First-principles data

formula  space group  system  functional  remark  result
hydroxylated bixbyite In$_2$O$_3$(111) surface with a bridging OH density of 3.4 nm⁻²  -  reaction OH* + EtSH → SEt* + H2O (surface group's replacement), periodic surface cell, 1.78 nm²  ωB97M-V//r2SCAN+rVV10  not checked against measurements; a barrierless path may exist; a higher saddle may lie on the way; the saddle covers only a later part of the step  activation barrier relative to the start of the reaction pathway 0.24 eV; TS energy vs. separated reactants -0.96 eV; activation energy of the reverse reaction starting from the adsorbed products 0.45 eV; overall energy barrier including desorption (largest rise from any state to a later one) 0.73 eV
one Mo adatom on 0.25 ML O/Rh(111)  -  -  RPBE  the same calculation in r2SCAN+rVV10 missed its lab check on metal adatoms; a lower site may have been missed; the adatom is metastable, as it's lower once it enters or rearranges the surface; the added element's arrangement is assumed  atomic adsorption energy with respect to the isolated atom (negative means binding) -3.265 eV
V_N near the SiO$_2$/Si$_3$N$_4$ interface  -  within a-Si$_3$N$_4$, 6.2 Å beyond interface 2, first shell of 3 Si  DFT-HSE06  one site in one model; a metastable level; this method missed its lab check  thermodynamic transition level ε(-2/-3) relative to the valence band maximum of amorphous SiO$_2$ 5.57 eV; CTL (-2/-3) depth below the a-SiO$_2$ CBM 1.91 eV
[1$\bar{1}$00](11$\bar{2}$5) STGB of hcp Os  -  -  DFT-PBEsol  not checked against measurements  work of separation (W$_{sep}$) 5.88 J m-2
adsorbate-free Ta(110) surface  -  ordered monolayer of the phosphonic acid C10H6F17O3P (R-PO(OH)2 → RPO3H* + ½ H2, R = 1H,1H,2H,2H-perfluorodecyl), coverage 3.72 molecules nm⁻², 2 per surface cell  rev-vdW-DF2  this kind of calculation missed its lab check; such changes were mostly too negative  coating-induced work function change -1.66 eV
Si(110) slab with every first-layer Si singly terminated by H  -  F atom (in CHF2; bonded to C; one of 2 alike) of reacted CF2 (turned into CHF2 (with H from the slab, on Si)), areal coverage of 0.80 per square nanometer  HSE06 ΔSCF on r2SCAN+rVV10 geometries  not checked against measurements; other products may be lower  chemical shift ΔE$_b$ of the fluorine 1s binding energy relative to fluorine bonded to carbon in CF$_2$ vapour -4.36 eV
splitting of a free AlH(NH$_2$) molecule into neutral Al(NH$_2$) and H fragments  -  -  r2SCAN-D4//ωB97X-D3(BJ)  not checked against measurements  BDE at 0 K 1.99 eV
AlI$_2$(ads) on Al$_3$Ti(110) with Al termination  -  -  rev-vdW-DF2  -  shortest Al-Ti distance (adsorbate Al, surface Ti) 2.58 Å; shortest bond from adsorbate Al to surface Al 2.89 Å; shortest I-Al distance (adsorbate I, surface Al) 2.96 Å; intra-adsorbate Al–I bond length 2.66 Å
β-gallia  -  substitutional P impurity at the Ga site, 1 × 10²⁰ defects per cm³ on tetrahedral gallium sites, each of charge +2, excluding scattering by free electrons and holes  r2SCAN + T-matrix and Boltzmann transport  this method missed its lab check on dopants that give free carriers; the defect's scattering is probably a little low  average phonon-defect scattering rate at 1.5 THz 2.9 ns⁻¹; average phonon-defect scattering rate at 2 THz 13 ns⁻¹; average phonon-defect scattering rate at 3 THz 69 ns⁻¹; average phonon-defect scattering rate at 4 THz 95 ns⁻¹; average phonon-defect scattering rate at 6 THz 100 ns⁻¹
non-crystalline SiCN hydrogenated to 39 at.% H (cell formula Si$_{36}$N$_{22}$C$_{28}$H$_{54}$)  -  reaction Si-N + H2O → Si-OH + H-N of one molecule with one Si-N bond, for one typical 1.72 Å bond joining the target Si (neighbors: 3 N, 1 C) to the leaving N (neighbors: 1 H, 2 Si, angles to this bond 118° and 128°)  rev-vdW-DF2 on r2SCAN+rVV10 geometries  barely checked against measurements; the glass is a bond-switching model; other bonds change too; probably about 0.2 eV too low, to judge by coupled cluster on molecules; leaves out any barrier to the bond's final parting  energy of the transition state with respect to the separated reactants (free molecule and glass) 1.67 eV; energy barrier relative to the most stable pre-reaction complex at the bond 1.90 eV
Si–Ge bond cleavage in SiH$_2$(GeH$_3$)-GeH$_3$ (a cluster model of SiGe) by OH⁻ in aqueous solution  -  3 additional explicit H₂O, etchant at 1 mol L⁻¹, alternative pathway (direct, no adduct) rather than the lowest found  LC-ωPBE-D3(BJ)/SMD//B3LYP-D4  this method missed its lab check; ωB97M-V's barriers for Ge and SiGe are far above those from measured etch rates  largest free energy barrier at 25 °C measured from the reactants or any preceding minimum 65.6 kJ/mol
adsorbed Ir monomer on Cu(100) stretched biaxially by 3%  -  -  transition-state theory on r2SCAN+rVV10  not checked against measurements  hop frequency per pathway in the easiest direction at 25 °C 1.5e-08 s⁻¹; hop frequency per pathway in the easiest direction at 100 °C 0.00018 s⁻¹; hop frequency per pathway in the easiest direction at 250 °C 7.9 s⁻¹; hop frequency per pathway in the easiest direction at 400 °C 3000 s⁻¹
amorphous oxide of In and Zn in the atomic ratio 5:1  -  H atom (neighbours In at 1.91 Å (which has 5 O), In at 2.16 Å (4 O); nearest O at 2.82 and 2.97 Å) at an O vacancy holding one H (charge +1; as H on metal; the missing O was bonded to 3 In; nearest metals In at 2.1 Å, In at 2.3 Å, In at 2.5 Å, In at 3.1 Å and In at 3.2 Å)  HSE06 on r2SCAN geometries  such values missed their lab check, which had only other elements; a learned potential made the glass  C_Q (e²qQ/h) of ²H 0.050 MHz; EFG tensor asymmetry 0.14
vacant O site in low-density amorphous InGaZnO$_4$ (mass density 4.75 g/cm³)  -  sample #2 (168 atoms), Fermi level at the CBM, relative to ½O$_2$  HISS  a learned potential made the glass; not checked against measurements  combined formation (lowest) and long-range migration energy, E$_f$ + E$_b$, in the +2 charge state 5.75 eV
interstitial carbon near the 4H-SiC(11$\bar{2}$0)/SiO$_2$ interface  -  2.2 Å into the amorphous SiO2 from interface 1, bonded to 1 O + 1 Si at charge +2, bonded to 1 O + 2 Si at charge -2, Fermi level at the VBM of 4H-SiC, against graphite  HISS  one site in one model; includes a wider rearrangement of the stack; not checked against measurements  E^f (q = +1) 3.74 eV; E^f (q = 0) 4.28 eV; E^f (q = -1) 8.18 eV
nickel monoaluminide (NiAl)  Pm$\bar{3}$m, #221  cleavage fracture on (111) planes  DFT-r2SCAN  this method missed its lab check; leaves out plastic flow and lattice trapping  lowest mode-I Griffith critical stress intensity K$_G$ among all crack-front directions 1.02 MPa m^0.5; highest mode-I Griffith critical stress intensity K$_G$ among all crack-front directions 1.05 MPa m^0.5
V(CF$_3$)Cl$_3$⁻(g) → V(CF$_3$)Cl$_2$⁻(g) + Cl(g)  -  -  ωB97M-V//ωB97X-D3(BJ)  not checked against measurements; far from the other functionals  D(0 K) 4.19 eV
gaseous Rh(acac)(cod)  -  name: (acetylacetonato)(1,5-cyclooctadiene)rhodium  binary-encounter-Bethe (BEB) theory on Hartree-Fock orbitals with an ωB97M-V threshold  not checked against measurements; Hartree-Fock's electronic state may differ from DFT's  ionization rate constant K$_{iz}$ for Maxwellian electrons at T$_e$ = 2 eV 1.4e-15 m³/s; ionization rate constant K$_{iz}$ for Maxwellian electrons at T$_e$ = 3 eV 8.9e-15 m³/s; ionization rate constant K$_{iz}$ for Maxwellian electrons at T$_e$ = 5 eV 5.2e-14 m³/s; ionization rate constant K$_{iz}$ for Maxwellian electrons at T$_e$ = 10 eV 2.6e-13 m³/s
chlorine–rubidium neutral-atom pair in isolation  -  lowest unrestricted SCF solution located  scalar-relativistic r2SCAN  -  difference between the numbers of majority- and minority-spin electrons at 1.1 Å 2; difference between the numbers of majority- and minority-spin electrons at 1.2 Å 0.00; difference between the numbers of majority- and minority-spin electrons at 1.3 Å 0.00; difference between the numbers of majority- and minority-spin electrons at 1.4 Å 2; difference between the numbers of majority- and minority-spin electrons at 1.5 Å 2; difference between the numbers of majority- and minority-spin electrons at 1.6 Å 0.00
zirconium–iodine neutral-atom pair in isolation  -  head-on approach along the lowest potential curve found, at the stated c.m. energy  scalar-relativistic ωB97M-V  not checked against measurements  apsis of the collision at 1000 eV 0.706 Å; apsis of the collision at 3000 eV 0.502 Å
bare Ru(0001) slab  -  N atom (bonded to H, C and N, and to Ru of the surface) of intact adsorbed 1,2,4-triazole, areal coverage of 0.99 per square nanometer  RPBE ΔSCF on r2SCAN+rVV10 geometries  not checked against measurements  core-level N 1s binding-energy shift (relative to N bonded to H, C and N in gaseous triazole, after adding the adsorbate-free surface's work function) -2.04 eV
Si(001)/Si$_2$N$_2$O system  -  Si dangling bond (backed by three Si, a centre of the Pb family) near the interface, 0.8 Å into the Si from interface 1, total charge 0, reaction: Si• + HF → Si-F + H  DFT-r2SCAN  one path at one site in one model; the released atom ends up bonded, not free; an end point may not be fully relaxed; the path dips below its start; only H's modes are counted; not checked against measurements  zero-point energy contribution to the forward reaction barrier for hydrogen (¹H) -0.164 eV; zero-point energy of the transition state minus that of the reactant state, with deuterium -0.116 eV; zero-point energy correction to the reverse barrier for hydrogen -0.099 eV; ZPVE correction to the reverse reaction barrier with D -0.070 eV; ZPE correction to the reaction energy (H) -0.065 eV; ΔE$_{ZPE}$ (reaction, D) -0.046 eV
gas-phase reaction Ge(NEt2)4 + H2S → Ge(NEt2)3(SH) + HNEt2  -  -  PBE0-D3(BJ)  not checked against measurements  heat of reaction at 298 K (ΔH, negative if exothermic) -49.5 kJ/mol; entropy of reaction, ΔS$_{rxn}$ (T = 298 K, P = 1 bar) 46 J/(mol K)
non-crystalline Ta$_2$O$_5$ with 4.7 surface OH groups per square nanometer  -  reaction C5H13O3Si* + H2O → C5H14O3Si + OH* at a full inhibitor layer of trimethoxy(propyl)silane (bound by Si(nPr)(OMe)3 + H* → SiC5H13O2* + CH4O; 1.6 per nm²), simulation cell cross-section 1.27 nm²  r2SCAN+rVV10  this method missed its lab check on layers' densities and losses; one patch of a glass that a learned potential made; the slab has a lower form  activation energy from the adsorbed state 1.10 eV; apparent activation energy relative to the separated reactants 0.55 eV; ΔE, separated reactants → adsorbed products -0.03 eV; energy of the separated products relative to the separated reactants 1.46 eV; desorption energy of the gaseous by-product 1.49 eV